DFT results

| compound | space group | method | result |
|---|---|---|---|
| rhombohedral Hf$_3$Al$_4$B$_2$ | R32, rhombohedral | DFT (r2SCAN) | calculated density 8.092 g/cc; mean nearest-neighbour distance 2.355 Å; cell parameter a 6.617 Å; lattice parameter c 10.80 Å; mean nearest-neighbour (NN) distance of boron for a coordination number of 3 2.137 Å; mean nearest-neighbour (NN) distance of aluminum for a coordination number of 3 2.244 Å |
| tetragonal LuZrTi$_4$Co$_6$ | I4/mmm, tetragonal | DFT (PBEsol) | density of states within about 0.4 eV of the Fermi energy 0.927 states/eV per atom; largest single-site spin moment (m$_{max}$) 0.234 Bohr magnetons |